First-principles data

GaAlP2 (space group R3m), Al 2p3/2 core-level photoemission
functional: HSE06
E_B referred to the valence-band maximum (VBM): 72.44 eV

H-type La2Si2O7, Si 2p3/2 core-level photoemission
functional: HSE06
E_B referred to the valence-band maximum (VBM): 98.18 eV

wolframite InTaO4 (space group P2/c), Ta 4f core level, reference: tantalum, in space group 229
functional: r2SCAN
E_B referred to the valence-band maximum (VBM): 23.37 eV
shift in binding energy: 1.77 eV
initial-state BE shift: -0.13 eV
relaxation contribution to the binding energy shift: 1.91 eV

Sr2Ge3O8 (space group C2/m), Ge 3d core-level photoemission, reference: germanium, in space group 227
functional: r2SCAN
E_B referred to the valence-band maximum (VBM): 28.81 eV
shift in binding energy: -0.55 eV
initial-state BE shift: -1.60 eV
relaxation contribution to the binding energy shift: 1.04 eV

Zn3BeTe4 (space group P-43m), Te 3d5/2 core-level photoemission
functional: HSE06
E_B referred to the valence-band maximum (VBM): 569.20 eV

tetragonal YNbO4 (space group I41/a), Nb 3d core level, reference: niobium, in space group 229
functional: r2SCAN
E_B referred to the valence-band maximum (VBM): 204.44 eV
shift in binding energy: 2.14 eV
initial-state BE shift: 0.15 eV
relaxation contribution to the binding energy shift: 1.99 eV

zircon-type ScVO4, V 2p3/2 core-level photoemission
functional: HSE06
E_B referred to the valence-band maximum (VBM): 514.01 eV

zinc-blende GaSb, Ga 2p3/2 core-level photoemission
functional: HSE06
E_B referred to the valence-band maximum (VBM): 1113.93 eV

SrNiO3 (space group P63mc), Sr 3d5/2 core-level photoemission
functional: r2SCAN+U
E_B referred to the valence-band maximum (VBM): 131.90 eV

LaY7O12 (space group C2/c), Y 3d5/2 core-level photoemission
functional: HSE06
E_B referred to the valence-band maximum (VBM): 152.93 eV

InOF (space group Fddd), O 1s core-level photoemission
functional: HSE06
E_B referred to the valence-band maximum (VBM): 526.71 eV

VP2O7 (space group P21), O 1s core-level photoemission
functional: HSE06
E_B referred to the valence-band maximum (VBM): 528.24 eV

Sr3AlAs3 (space group Cmce), Al 2p3/2 core-level photoemission
functional: HSE06
E_B referred to the valence-band maximum (VBM): 72.77 eV

BeP2 (space group C2/c), Be 1s core-level photoemission, reference: beryllium, in space group 194
functional: r2SCAN
E_B referred to the valence-band maximum (VBM): 111.08 eV
shift in binding energy: -0.72 eV
initial-state BE shift: -0.93 eV
relaxation contribution to the binding energy shift: 0.21 eV

ScSb3Te6 (space group R-3m), Sb 3d core-level photoemission, reference: antimony, in space group 166
functional: r2SCAN
E_B referred to the valence-band maximum (VBM): 528.43 eV
shift in binding energy: 0.23 eV
initial-state BE shift: -0.10 eV
relaxation contribution to the binding energy shift: 0.32 eV

Sb2TeSe2 (space group R3m), Sb 3d core-level photoemission, reference: antimony, in space group 166
functional: r2SCAN
E_B referred to the valence-band maximum (VBM): 528.69 eV
shift in binding energy: 0.49 eV
initial-state BE shift: 0.13 eV
relaxation contribution to the binding energy shift: 0.35 eV